PBE+D3(BJ) gives TaWS2Se2 [P3m1] (pressurized to 4 GPa) a change in volume of -5.891 %.

In the lab, Mn (I-43m) shows a bulk modulus of 119 GPa (298 K). GGA-PBEsol gives Mn [Fm-3m] (remark: doubtful) a bulk modulus of 311 GPa.

PBEsol+D3 gives the gallium aluminum phosphide GaAl2P3 [P3m1] an electron effective mass of 0.32 electron masses.

GGA-PBE predicts that Sn4Ge2SeTe5 [P3m1] ((0001) plane strained biaxially by -3%) has a lattice constant a of 4.237 Å, a lattice constant c of 22.94 Å, a density of 6.223 g/cm³, a mean distance to the nearest neighbour of 2.933 Å, a shortest distance from Sn to its first shell of neighbours of 2.857 Å and a longest distance from Sn to its first shell of neighbours of 3.386 Å.

PET-MAD-S 1.6 (machine-learned potential) gives ZrMoN2 [P-6m2] a lowest optical phonon at the zone centre (negative if imaginary) of -146.5 cm⁻¹.

PW91 predicts that a 2D sheet of PbSnGeTe4 (in-plane ε_xx = ε_yy = +0.8%) has a density of states within about 0.2 eV of the Fermi level of 0.516 states/eV per atom.

r²SCAN gives the lanthanum yttrium lutetium oxide LaYLu2O6 [Pm] (uniaxially strained by -1% along [100]) a volume of 14 Å³ per atom.

Experimentally, CrSb2 (loellingite, Pnnm) has a density of 7.24 g/cm³. GGA-PBEsol predicts that CuAl2-type CrSb2 [I4/mcm] (spins alternating (100) planes) has a density of 8.589 g/cm³ and a mean distance to the nearest neighbour of 2.777 Å.

HSE gives GaAlSb2 [F-43m] (remark: doubtful: it includes the strain energy of another functional's geometry) an energy relative to the P-4m2 order of -0.470 meV/atom.

vdW-DF-C09 predicts that 1T-PtSe2 (remark: without LO-TO splitting) has a highest zone-center phonon of 219 cm⁻¹.

GGA-PBE gives AlBNP [P3m1] (at 5 GPa) a lattice constant a of 3.143 Å, a lattice constant c of 5.281 Å, a density of 3.042 g/cm³, a mean distance to the nearest neighbour of 1.763 Å and a mean distance from the Al site to its 3 nearest neighbours of 1.897 Å.

LDA gives antifluorite Li2O an electron effective mass of 0.51 electron masses.